Simulation summary

AlN, Hg_{Al}, charge +1, spin 1, about Cs symmetry, nucleus: N with 3 Al at 1.89 to 1.92 Å and 1 Hg at 2.26 Å, with the most spin, mean of 2 alike by r2SCAN on HSE06 geometries (remark: in a test radical the isotropic part was over 25% off the all-electron value) -> isotropic part of the nitrogen-14 hyperfine tensor 15.1 MHz, nitrogen-14 anisotropic hyperfine parameter (A∥ − a)/2 12.3 MHz